Q: What does CCSD(T)//PBE0-D3(BJ) give for the gas-phase reaction La(allyl)3 → La(allyl)2 + allyl (remark: not checked against measurements; the program warned about an electronic state)?
A: The reaction enthalpy for bond cleavage at 298 K is 296.8 kJ mol⁻¹.

Task: estimate the harmonic transition-state theory on r2SCAN+rVV10//rev-vdW-DF2 result for the reaction NO* → N* + O* on Si-terminated ZrSi2(021) (axes c < a < b) (remark: the same calculation in rev-vdW-DF2 missed its lab check on barriers; no saddle was found on the path).
Answer: base-10 logarithm of the per-site reverse rate constant in s⁻¹ at 300 °C and unit coverages -17.8

Task: estimate the HSE06 on r2SCAN geometries result for an O atom (of a hydroxyl; neighbours Zn at 2.04 Å (which has 4 O), Zn at 2.11 Å (4 O), In at 2.30 Å (5 O); H at 0.991 Å; 0.99 Å from the defect) at an O vacancy holding two H (charge +2; as one H on metal and a hydroxyl; the missing O was bonded to 2 In and 1 Zn; nearest metals In at 2.0 Å, In at 2.1 Å, Zn at 2.3 Å, In at 3.2 Å and Zn at 3.3 Å) in amorphous In-Ga-Zn oxide (In:Ga:Zn = 5:1:3) (remark: such values missed their lab check; a learned potential made the glass).
Answer: electric quadrupole coupling constant C_Q of the O-17 nucleus -4.35 MHz and asymmetry parameter of the nuclear quadrupole interaction 0.44

Q: What does transition-state theory on optB88-vdW//r2SCAN+rVV10 give for the reaction C6H6N* + H* → aniline at a full inhibitor layer of aniline (bound by aniline + OH* → C6H6N* + H2O; 2.3 per nm²) on hydroxylated m-ZrO₂(1̄11) surface (4.5 bridging OH/nm²) (1.33 nm² cell) (remark: r2SCAN+rVV10 missed its lab check on layers' densities and losses)?
A: The log10 of the site-normalised net rate (s⁻¹) at 150 °C, parallel reactions not considered is -1.7, the log10 of the site-normalised net rate (s⁻¹) at 250 °C, parallel reactions not considered is 2.1, the log10 of the site-normalised net rate (s⁻¹) at 350 °C, parallel reactions not considered is 4.6 and the log10 of the site-normalised net rate (s⁻¹) at 450 °C, parallel reactions not considered is 6.4.

Q: What does HSE06 ΔSCF give for a Si atom (bonded to 4 Si at 2.34 to 2.35 Å; 2.6 Å from the defect's centre; 6.5 Å into the Si from the interface) at interstitial H (charge -1; 8.2 Å into the Si from the interface) in a stack of SiO₂/Si(110) stack (remark: atoms' shifts narrowly missed their lab check; one small model of the interface; the frozen core made Si's shifts 12% too large in test molecules)?
A: The ΔEB(Si 2p) relative to the same atom in the defect-free system is -0.56 eV.

Q: What does PBEsol on rescaled r2SCAN geometries give for a freestanding (111) thin film (t = 0.69 nm) of cubic aluminum (No. 225) (3 atomic layers, with 7.3 O atoms/nm² adsorbed in an ordered layer on the top face) (remark: this method missed its lab check on elements' work functions)?
A: The work function Φ averaged over both faces is 4.13 eV.

Q: What does ωB97M-V//ωB97X-D3(BJ) give for the gas-phase dissociation PPhCl2⁻ → PCl2⁻ + Ph (remark: not checked against measurements)?
A: The dissociation energy (T = 0 K) is 2.86 eV.

Task: estimate the DD-PBE0 result for H_i in a-In-Ga-Zn-O (In:Ga:Zn = 5:1:6) (mean over sites) (remark: a learned potential made the glass; not checked against measurements; only 8 of 28 sites gave a value; in r2SCAN it would probably ionise first at some sites; a larger cell would probably lower r2SCAN's barrier at most sites).
Answer: ΔE‡ of the lowest-barrier hop from H on metal to hydroxyl, defect charge -1 1.24 eV

Q: What does rev-vdW-DF2 on r2SCAN+rVV10 geometries give for one chlorine atom on suspended defect-free monolayer 1H-WS₂ (remark: r2SCAN+rVV10 missed the one such barrier measured; the atom probably desorbs more easily than it passes; partly strain, at r2SCAN+rVV10's lattice constant)?
A: The energy barrier from its landing spot through the sheet to the opposite side is 8.18 eV.

Q: What does r2SCAN on r2SCAN+rVV10 geometries give for the adsorbed product of the step Si-H* + AlMe2(OiPr) → Si-AlMe(OiPr)* + CH4 on silicon (100) surface in the 2×1 reconstruction with one hydrogen atom bonded to each dimer atom (coverage 0.85 per nm²) (remark: the product may have lower forms)?
A: The adsorbate-induced vacuum level shift relative to the adsorbate-free surface is -0.05 eV.

Q: What does RPBE//rev-vdW-DF2 give for an adlayer of CHC on Mo/Si-terminated tetragonal MoSi2(110) (1.25 nm² cell) (remark: not checked against measurements; the surface itself rearranges; at best metastable in rev-vdW-DF2)?
A: The E_f per adsorbate at 9.6 nm⁻² (average, referenced to CH₄(g) and H₂(g)) is 4.55 eV.

Q: What does DFT-HSE06 give for an As dangling bond (backed by one As, one Ga and one In) with added F near the interface of Al2O3 on As-terminated In0.5Ga0.5As(001) (0.9 Å into the In0.5Ga0.5As from interface 1, the upper As-terminated (001) face of In0.5Ga0.5As against Al2O3) (remark: one site in one model; the site was built around H, so may be tight; a lower structure may be missing; the passivant doesn't stay bonded at the defect; the defect moves or rebonds away from this site; not checked against measurements)?
A: The energy change upon passivation, with atoms supplied by or released as F₂ molecules and the Fermi energy at the center of the In₀.₅Ga₀.₅As bandgap (negative when exothermic) is -4.33 eV and the passivation reaction energy (negative if exothermic) from HF, releasing 1/2 H2 (Fermi level at mid-gap of In0.5Ga0.5As) is -1.43 eV.

Task: estimate the transition-state theory on rev-vdW-DF2//r2SCAN+rVV10 result for the reaction Ru(EtCp)2 → C14H17Ru* + H* (by C-H scission; Ru(EtCp)2 = bis(ethylcyclopentadienyl)ruthenium) at a full inhibitor layer of hexafluoroacetylacetone (enol) (bound by Hhfac → C5HO2F6* + ½ H2; 2.7 per nm²), less one molecule per cell, on bare Cu(111) (1.48 nm² cell, gas at 10 Pa) (remark: not checked against measurements; an unconfirmed saddle; the inhibitors move aside, over an unknown barrier; with estimated vibrations).
Answer: Arrhenius activation energy Ea with the adsorbed state as initial state, T = 250 °C 1.60 eV, log10 of the rate constant from the adsorbed state in s⁻¹ at 250 °C -1.5, common logarithm of the rate coefficient for the reverse process (per second) at 250 °C 3.3 and log10 of the reactive uptake coefficient at 250 °C -10.3

Q: What does B2GP-PLYP-D3(BJ)//ωB97X-D3(BJ) give for Mo(CF₃)F₅(g) dissociating to MoF₅(g) and CF₃(g) (remark: not checked against measurements)?
A: The BDE(0 K) is 0.91 eV.

Q: What does ωB97X-D3(BJ) give for the reactant complex of the gas-phase ligand exchange Ni(CH2CHCH2)Cp + Al(CH3)3 → Ni(CH2CHCH2)(CH3) + Al(CH3)2Cp (singlet)?
A: The Ni–C separation for the bond that undergoes scission in the reaction is 2.09 Å, the Mayer bond order of the Ni–C bond broken in the reaction is 1.83, the Al–C separation for the bond that undergoes scission in the reaction is 1.97 Å, the Mayer bond order of the Al–C bond broken in the reaction is 1.06, the Ni-C internuclear distance for the bond formed in going from reactants to products is 3.64 Å and the Ni-C Mayer bond order (bond formed by the reaction) is 0.00.

Q: What does r2SCAN+rVV10//rev-vdW-DF2 give for the reaction CCCHCHCHCC* → CHCHCC* + CHCC* on Mo(110) (remark: not checked against measurements)?
A: The ΔrE for separately adsorbed species is -0.24 eV.